Computed values

formula	symmetry	theory	result	measured
ZnGeP$_2$	Aem2	r²SCAN	onset of strong absorption (10 per μm) 2.177 eV; reflectance at 589 nm 36.11 %; refractive index at 589 nm 3.967; extinction coefficient at 589 nm 0.407; refractive index at 193 nm 1.748; extinction coefficient at 193 nm 2.641	ZnGeP2 (I-42d): refractive index 3.14 (at 2300 nm)
K2CuAuCl6	I4/mmm	EV93	onset of strong absorption (10 per μm) 0.381 eV; refractive index at 589 nm 0.889; extinction coefficient at 589 nm 0.852; refractive index at 193 nm 1.721; extinction coefficient at 193 nm 0.182	-
CsBaP	F-43m	WC	onset of strong absorption (10 per μm) 1.643 eV; reflectance at 589 nm 33.77 %; refractive index at 589 nm 3.301; extinction coefficient at 589 nm 1.198; refractive index at 193 nm 0.908; extinction coefficient at 193 nm 1.201	-
Mg2SnO4	C2/m	TPSS	onset of strong absorption (10 per μm) 3.987 eV; reflectance at 589 nm 10.82 %; refractive index at 589 nm 1.980; extinction coefficient at 589 nm 0.000; refractive index at 193 nm 2.049; extinction coefficient at 193 nm 0.517	-
MgHfSi$_2$O$_7$	C2	sX-LDA	onset of strong absorption (10 per μm) 7.270 eV; reflectance at 589 nm 6.965 %; refractive index at 589 nm 1.717; extinction coefficient at 589 nm 0.000; refractive index at 193 nm 1.988; extinction coefficient at 193 nm 0.003	-
BSe	Fmm2	HSEsol	onset of strong absorption (10 per μm) 4.184 eV; reflectance at 589 nm 20.29 %; refractive index at 589 nm 2.639; extinction coefficient at 589 nm 0.000; refractive index at 193 nm 4.274; extinction coefficient at 193 nm 2.384	-
ordered Mg$_2$Zn$_{0.5}$Hg$_{0.5}$As$_2$	P3m1	HSEsol	onset of strong absorption (10 per μm) 1.864 eV; reflectance at 589 nm 41.21 %; refractive index at 589 nm 4.373; extinction coefficient at 589 nm 0.941; refractive index at 193 nm 1.241; extinction coefficient at 193 nm 2.621	-
Ag₂ZnSnSTe₃	Cm, no. 8	mTASK	onset of strong absorption (10 per μm) 1.715 eV; reflectance at 589 nm 23.07 %; refractive index at 589 nm 2.667; extinction coefficient at 589 nm 0.648; refractive index at 193 nm 2.122; extinction coefficient at 193 nm 1.766	-